crystal	space group	case	theory	remark	result
a-Si3N4 with 4.3 NH2/nm² and 4.3 NH/nm²	-	MoCl5 adsorbed on a full inhibitor layer of 1,2-ethanedithiol (bound by ethanedithiol + NH2* → C2H5S2* + NH3; 3.4 per nm²), less one molecule per cell,, A = 1.16 nm² per cell	transition-state theory on rev-vdW-DF2//r²SCAN+rVV10	not checked against measurements; one patch of a glass that a learned potential made; the reference layer relaxed to a lower form; the slab has a lower form; with estimated vibrations	activation energy of non-dissociative desorption at 400 °C (Arrhenius) 1.15 eV; log10 of the first-order rate constant for molecular desorption in s⁻¹ at 250 °C 6.5; log10 of the first-order rate constant for molecular desorption in s⁻¹ at 400 °C 9.0; log10 of the first-order rate constant for molecular desorption in s⁻¹ at 550 °C 10.6
bixbyite indium oxide	No. 206	Cl_O center, 1×10²⁰ cm⁻³ of defects in the +1 charge state, neglecting phonon-carrier scattering	PBEsol (partly with r²SCAN force constants) + T-matrix and Boltzmann transport	the same calculation in r2SCAN missed its lab check on dopants that give free carriers; the defect's scattering is probably a little low	mean phonon-defect scattering rate τ⁻¹ at a frequency of 0.5 THz 0.021 ns⁻¹; mean phonon-defect scattering rate τ⁻¹ at a frequency of 1 THz 0.36 ns⁻¹; mean phonon-defect scattering rate τ⁻¹ at a frequency of 1.5 THz 2.6 ns⁻¹; mean phonon-defect scattering rate τ⁻¹ at a frequency of 2 THz 21 ns⁻¹; mean phonon-defect scattering rate τ⁻¹ at a frequency of 3 THz 47 ns⁻¹; mean phonon-defect scattering rate τ⁻¹ at a frequency of 4 THz 45 ns⁻¹
monoclinic HfO2	P21/c	interstitial Mn, in the lowest form on its migration path	r²SCAN	the supercell may bias an open shell's anisotropy; not checked against measurements	P_min (q = +2, EF at VBM), lowest principal value of the elastic dipole tensor Pij (P > 0 for expansion) 4.0 eV; intermediate principal value of the elastic dipole tensor (positive = expansive) for charge state +2, Fermi level at the VBM 9.5 eV; highest principal component of the elastic dipole tensor, P_max (charge state +2, Fermi level at the valence band maximum, positive for expansion of the host) 14.8 eV
InGaZnO4 (amorphous, low density, 5.53 g/cm³)	-	O atom (bonded to 4 In at 2.06 to 2.42 Å), quenched sample no. 4, free of defects	LAK on r²SCAN geometries	such values missed their lab check; a learned potential made the glass	¹⁷O quadrupole coupling constant (C_Q) 3.19 MHz
a-InZnO (In:Zn = 1:1)	-	Zn atom (bonded to 5 O at 1.94 to 2.48 Å), quenched sample no. 4, free of defects	r²SCAN	such values missed their lab check; a learned potential made the glass	nuclear quadrupole coupling constant C_Q of ⁶⁷Zn 15.6 MHz; EFG tensor asymmetry 0.63
amorphous Ga-Zn oxide (Ga:Zn = 1:2)	-	O atom (bonded to 1 Ga and 3 Zn; to 1 Ga and 2 Zn without the defect; 3.94 Å from the defect) at an O vacancy (charge +2; the missing O was bonded to 4 Zn; nearest metals Zn at 2.1 Å, Zn at 2.4 Å, Zn at 2.5 Å, Zn at 2.9 Å and Ga at 3.0 Å)	HSE06 on r²SCAN geometries	such values missed their lab check; a learned potential made the glass; includes a lasting rearrangement of the glass	¹⁷O quadrupole coupling constant (C_Q) -2.79 MHz
gas-phase abstraction Ru(CH2CHCHCH2)(PhEt) + H → Ru(cyclo[C(CH2CH2)CHCHCHCHCH])(CH2CHCHCH2) + H2	-	PhEt: ethylbenzene	transition-state theory with Eckart tunneling on PBE0-D3(BJ)//ωB97X-D3(BJ)	not checked against measurements	log₁₀[k∞(100 °C)/(cm³ molec⁻¹ s⁻¹)] -14.9; log₁₀[k∞(200 °C)/(cm³ molec⁻¹ s⁻¹)] -14.1; log₁₀[k∞(300 °C)/(cm³ molec⁻¹ s⁻¹)] -13.6; log₁₀[k∞(400 °C)/(cm³ molec⁻¹ s⁻¹)] -13.1
an interstitial N2 molecule in amorphous In-Ga oxide (In:Ga = 3:1)	-	at a site beside a void where it rests at charge 0 as an N2 molecule, with N bonded to no metal, and N bonded to no metal, Fermi level at the conduction band minimum, against N2 gas	DD-PBE0	a learned potential made the glass; not checked against measurements; without dispersion; one site in one model	E_f (q = 0) 1.55 eV
the reaction SiFI* → SiI* + F* on Si-terminated ZrSi2(021) (axes c < a < b)	-	-	harmonic transition-state theory on r²SCAN+rVV10//rev-vdW-DF2	the same calculation in rev-vdW-DF2 missed its lab check on barriers	log10 k_fwd (s⁻¹) at 200 °C 4.9; log10 k_fwd (s⁻¹) at 300 °C 6.3; log10 k_fwd (s⁻¹) at 400 °C 7.2; 300 °C reverse rate constant per site at unit coverages, log10(k/s⁻¹) 2.9
gallium arsenide	-	K_Ga center, 1E20 defects/cm3 of charge -2, K relaxes away from the ideal site, phonon scattering by carriers not included	PBEsol (partly with r²SCAN force constants) + T-matrix and Boltzmann transport	the same calculation in r2SCAN missed its lab check on dopants that give free carriers; the defect's scattering is probably a little low; from a small supercell, whose images affect the defect strongly; rough, as an atom is too loosely held to be harmonic	mode-averaged phonon-defect scattering rate at 0.5 THz with only the interatomic force constants (IFCs) perturbed 0.52 ns⁻¹; mode-averaged phonon-defect scattering rate at 1 THz with only the interatomic force constants (IFCs) perturbed 160 ns⁻¹; mode-averaged phonon-defect scattering rate at 1.5 THz with only the interatomic force constants (IFCs) perturbed 90 ns⁻¹; mode-averaged phonon-defect scattering rate at 2 THz with only the interatomic force constants (IFCs) perturbed 90 ns⁻¹; mode-averaged phonon-defect scattering rate at 3 THz with only the interatomic force constants (IFCs) perturbed 75 ns⁻¹; mode-averaged phonon-defect scattering rate at 4 THz with only the interatomic force constants (IFCs) perturbed 120 ns⁻¹
the reaction SiCl2I2* → SiClI2* + Cl* on Si-terminated IrSi(011) (axes b < a < c)	-	-	optB88-vdW//rev-vdW-DF2	not checked against measurements	energy change of the surface reaction, each species adsorbed on its own -1.72 eV
carbon-doped oxide (SiCOH) with two CH3 for every three Si (amorphous Si27C18O45H54 model)	-	one Xe atom, TS geometry at one supercell's bottleneck, centred 1.54 Å from the nearest atom of the empty host, with a closest Xe–H contact of 2.90 Å	r²SCAN+rVV10	the glass is a bond-switching model	highest harmonic eigenfrequency of the guest with the glass immobilised 90 cm-1; guest harm. vib. freq. (2nd highest, glass fixed) 60 cm-1